Calculated properties

Mn substituting for Ru at the Σ3 (111)[1-10] symmetric tilt grain boundary in CsCl-type RuAl, 6.49 solute atoms per nm² | LDA + Landauer transport (remark: the same calculation in r2SCAN missed its lab check on pure metals' clean boundaries; the functionals differ widely on the added resistance; what a magnetic solute adds depends strongly on the functional; may not be converged) | specific resistance of one spin channel alone (spin up): 2.00 fΩ m² | specific resistance of one spin channel alone (spin down): 8.17 fΩ m²
grain-boundary Co in fcc Cu (Σ13 symmetric tilt, plane (320), axis [001]), Cu-site substitution, solute areal density 4.34 nm⁻² | PBEsol + Landauer transport (remark: the same calculation in r2SCAN missed its lab check on pure metals' clean boundaries; the solute hardly binds there; the solute's site lies off the boundary plane; the functionals differ widely on the added resistance; what a magnetic solute adds depends strongly on the functional; may not be converged) | specific resistance of one spin channel alone (spin up): 0.295 fΩ m² | specific resistance of one spin channel alone (spin down): 2.19 fΩ m²